We ran r2SCAN with spin-orbit coupling on Mg2ZnSb2 (No. 156) and found that its r2SCAN+SOC band gap is 0.00 eV and its non-trivial energy gap calculated with r2SCAN is 0.00 eV.